Ca<sub>4</sub>AsCl<sub>5</sub>(401) surface (C2/m) by r²SCAN (remark: may be polar) → surface energy per unit area 0.35 J/m^2
γ-Mg<sub>2</sub>SiO<sub>4</sub>(211) surface by r²SCAN → surface energy per unit area 1.75 J/m^2